r2SCAN run on hexagonal ZrAgSi (P-6m2, no. 187) finished: mean Bader atomic volume of zirconium = 14.8 Å^3, mean Bader atomic volume of silver = 19.2 Å^3, mean Bader atomic volume of silicon = 18.5 Å^3
r2SCAN+rVV10 run on Cs4La3USe8 (R-3m) finished: mean Bader atomic volume of cesium = 39.0 Å^3, mean Bader atomic volume of lanthanum = 22.6 Å^3, mean Bader atomic volume of uranium = 23.4 Å^3, mean Bader atomic volume of selenium = 39.9 Å^3
r2SCAN run on tetragonal Sr2AuZn4Ga3 (P-4m2, no. 115) finished: mean Bader atomic volume of strontium = 19.1 Å^3, mean Bader atomic volume of gold = 26.2 Å^3, mean Bader atomic volume of zinc = 18.5 Å^3, mean Bader atomic volume of gallium = 22.1 Å^3
r2SCAN run on orthorhombic Sc3Ga3Al2 (Cmcm, no. 63) finished: mean Bader atomic volume of scandium = 12.7 Å^3, mean Bader atomic volume of gallium = 27.1 Å^3, mean Bader atomic volume of aluminum = 14.4 Å^3
r2SCAN run on Ta5Fe4P4 (I4/m) finished: mean Bader atomic volume of tantalum = 14.0 Å^3, mean Bader atomic volume of iron = 10.5 Å^3, mean Bader atomic volume of phosphorus = 15.6 Å^3
r2SCAN run on rhombohedral Sc8PTe3S3 (R-3m, no. 166) finished: mean Bader atomic volume of scandium = 13.6 Å^3, mean Bader atomic volume of phosphorus = 27.6 Å^3, mean Bader atomic volume of tellurium = 37.8 Å^3, mean Bader atomic volume of sulfur = 27.3 Å^3
r2SCAN+rVV10 run on monoclinic zirconium molybdate (ZrMo2O8) (C2/m, no. 12) finished: mean Bader atomic volume of zirconium = 10.2 Å^3, mean Bader atomic volume of molybdenum = 10.4 Å^3, mean Bader atomic volume of oxygen = 15.8 Å^3
r2SCAN+rVV10 run on CsRbAgBi (P21/m) finished: mean Bader atomic volume of cesium = 41.7 Å^3, mean Bader atomic volume of rubidium = 31.8 Å^3, mean Bader atomic volume of silver = 33.9 Å^3, mean Bader atomic volume of bismuth = 54.0 Å^3
r2SCAN+rVV10 run on ikunolite (Bi4S3) (R-3m) finished: mean Bader atomic volume of bismuth = 28.9 Å^3, mean Bader atomic volume of sulfur = 28.0 Å^3
r2SCAN+rVV10 run on rhombohedral Tl4Y3UTe8 (R-3m, no. 166) finished: mean Bader atomic volume of thallium = 32.1 Å^3, mean Bader atomic volume of yttrium = 16.7 Å^3, mean Bader atomic volume of uranium = 24.2 Å^3, mean Bader atomic volume of tellurium = 43.9 Å^3
r2SCAN+rVV10 run on triclinic C12H14N2S6 (P-1, no. 2) finished: mean Bader atomic volume of carbon = 8.9 Å^3, mean Bader atomic volume of hydrogen = 6.3 Å^3, mean Bader atomic volume of nitrogen = 10.3 Å^3, mean Bader atomic volume of sulfur = 26.6 Å^3
r2SCAN run on CuCr5S8 (F-43m) finished: mean Bader atomic volume of copper = 13.8 Å^3, mean Bader atomic volume of chromium = 10.3 Å^3, mean Bader atomic volume of sulfur = 22.6 Å^3
r2SCAN run on orthorhombic YRuAl (Pbcm, no. 57) finished: mean Bader atomic volume of yttrium = 16.3 Å^3, mean Bader atomic volume of ruthenium = 31.2 Å^3, mean Bader atomic volume of aluminum = 10.9 Å^3
r2SCAN run on tetragonal Fe4RuIr3 (I4/mmm, no. 139) finished: mean Bader atomic volume of iron = 9.3 Å^3, mean Bader atomic volume of ruthenium = 15.4 Å^3, mean Bader atomic volume of iridium = 17.8 Å^3
r2SCAN+U+rVV10 run on K2MnInBr6 (P-1) finished: mean Bader atomic volume of potassium = 21.7 Å^3, mean Bader atomic volume of manganese = 13.0 Å^3, mean Bader atomic volume of indium = 22.3 Å^3, mean Bader atomic volume of bromine = 38.6 Å^3
r2SCAN run on trigonal AgScSe2 (P-3m1, no. 164) finished: mean Bader atomic volume of silver = 19.2 Å^3, mean Bader atomic volume of scandium = 10.7 Å^3, mean Bader atomic volume of selenium = 28.6 Å^3
r2SCAN+rVV10 run on triclinic C9H6N2O2S (P-1, no. 2) finished: mean Bader atomic volume of carbon = 9.2 Å^3, mean Bader atomic volume of hydrogen = 5.7 Å^3, mean Bader atomic volume of oxygen = 18.3 Å^3, mean Bader atomic volume of nitrogen = 14.0 Å^3, mean Bader atomic volume of sulfur = 23.3 Å^3
r2SCAN+rVV10 run on triclinic Pb2AuI7 (P-1, no. 2) finished: mean Bader atomic volume of lead = 26.0 Å^3, mean Bader atomic volume of gold = 23.3 Å^3, mean Bader atomic volume of iodine = 43.5 Å^3
r2SCAN run on V2Pd3Pt (Pmm2) finished: mean Bader atomic volume of vanadium = 10.1 Å^3, mean Bader atomic volume of palladium = 16.1 Å^3, mean Bader atomic volume of platinum = 18.1 Å^3
r2SCAN run on cubic MnRuIrSi (F-43m, no. 216) finished: mean Bader atomic volume of manganese = 8.9 Å^3, mean Bader atomic volume of ruthenium = 15.2 Å^3, mean Bader atomic volume of iridium = 18.0 Å^3, mean Bader atomic volume of silicon = 10.1 Å^3
r2SCAN+rVV10 run on rhombohedral Tl3Sc3HfTe8 (R-3m, no. 166) finished: mean Bader atomic volume of thallium = 31.5 Å^3, mean Bader atomic volume of scandium = 11.9 Å^3, mean Bader atomic volume of hafnium = 15.2 Å^3, mean Bader atomic volume of tellurium = 42.0 Å^3
r2SCAN run on hexagonal MgZn5 (P6/mmm, no. 191) finished: mean Bader atomic volume of magnesium = 7.3 Å^3, mean Bader atomic volume of zinc = 17.6 Å^3
r2SCAN run on monoclinic Sr4PdAg (C2/c, no. 15) finished: mean Bader atomic volume of strontium = 29.3 Å^3, mean Bader atomic volume of palladium = 45.4 Å^3, mean Bader atomic volume of silver = 59.5 Å^3
r2SCAN run on rhombohedral Zr6RhPt (R-3, no. 148) finished: mean Bader atomic volume of zirconium = 17.2 Å^3, mean Bader atomic volume of rhodium = 27.6 Å^3, mean Bader atomic volume of platinum = 29.5 Å^3